At the LAK on r2SCAN geometries level, ZnO:Ti (P6₃mc) with [Ti] = 5.9×10²⁰ cm⁻³ (1.39% of Zn sites) (neutral dopants in a periodic supercell, undoped r2SCAN lattice parameters, without SOC) (remark: the same calculation in HSE06 missed its lab check; the Fermi level is uncertain) shows an E_F − E_V of 2.615 eV and an increase in the optical absorption threshold energy of 1.290 eV.
At the LAK on r2SCAN geometries level, Zn2SnO4 (P4122) with a 3.12% W fraction on the Zn sublattice (7.7×10²⁰ cm⁻³) (neutral dopant in a periodic supercell, site coordinated by 6 O, undoped r2SCAN lattice parameters, site symmetry 2, without SOC) (remark: the same calculation in HSE06 missed its lab check) shows an E_F − E_V of 3.211 eV, an increase in the optical absorption threshold energy of 0.938 eV, an electron effective mass from the plasma frequency of 0.407 m₀ and a bare plasma frequency ω_p of 1.62 eV.
At the r²SCAN level, S-doped cubic BN (F-43m) with 1.56% of the N sites substituted (1.3×10²¹ cm⁻³) (neutral dopants in a periodic supercell, undoped r2SCAN lattice parameters, without SOC) (remark: the same calculation in HSE06 missed its lab check) shows an E_F − E_V of 5.307 eV, an electron effective mass from the plasma frequency of 0.429 m₀ and a bare plasma frequency ω_p of 2.07 eV.
According to r²SCAN, the F-43m phase of GaSb with Se-for-Sb substitution at 6.25% of the Sb positions (doping level 1.1×10²¹ cm⁻³) (neutral dopants in a periodic supercell, lattice constants fixed at the undoped r2SCAN+rVV10 values, without SOC) (remark: the same calculation in HSE06 missed its lab check; the Fermi level is uncertain; the sampled k-points may miss some valleys) has an E_F − E_V of 1.082 eV and an increase in the optical absorption threshold energy of 0.631 eV.
According to HSE06 on r2SCAN geometries, BP (F-43m) with Si on 6.25% of the B sites (2.7×10²¹ cm⁻³) (periodic array of neutral dopants, at the undoped r2SCAN lattice, no spin-orbit coupling) (remark: this method missed its lab check; the Fermi level is uncertain) has an E_F − E_V of 2.271 eV.
According to r²SCAN, Si3Ge (P-4m2 phase) in which phosphorus substitutes for 1.04% of the silicon (3.8×10²⁰ P atoms per cubic centimeter) (ordered alloy, neutral dopant array, 4 Si nearest neighbours, unrelaxed cell (undoped r2SCAN lattice), site symmetry -42m, SOC off) (remark: the same calculation in HSE06 missed its lab check; another form is close in energy, and other methods may prefer it; the sampled k-points may miss some valleys) has an E_F − E_V of 0.852 eV, an electron effective mass from the plasma frequency of 0.431 m₀ and a bare plasma frequency ω_p of 1.10 eV.
At the LAK on r2SCAN geometries level, BAs (F-43m) with Ge on 3.12% of the B sites (1.1×10²¹ cm⁻³) (periodic array of neutral dopants, at the undoped r2SCAN lattice, no spin-orbit coupling) (remark: the same calculation in HSE06 missed its lab check) shows an E_F − E_V of 1.898 eV, an electron effective mass from the plasma frequency of 0.389 m₀ and a bare plasma frequency ω_p of 2.01 eV.
According to LAK on r2SCAN geometries, Zn2SnO4 (P4122) with a 3.12% Zr fraction on the Zn sublattice (7.7×10²⁰ cm⁻³) (neutral dopant in a periodic supercell, site coordinated by 6 O, undoped r2SCAN lattice parameters, site symmetry 2, without SOC) (remark: the same calculation in HSE06 missed its lab check; another form is close in energy, and other methods may prefer it) has an E_F − E_V of 3.584 eV, an increase in the optical absorption threshold energy of 1.312 eV, an electron effective mass from the plasma frequency of 0.478 m₀ and a bare plasma frequency ω_p of 2.11 eV.